## trigonal WMoCuAl₉ (space group No. 149), Sn substitutional on Al (site 4 of 4), on 1 of 27 sublattice sites
HSE06 hybrid DFT results
substitutional energy: 0.82 eV

## AlB2-type ScB₂, Lu substitutional on Sc, on 1 of 18 sublattice sites
HSE06 hybrid DFT results
substitutional energy: 0.75 eV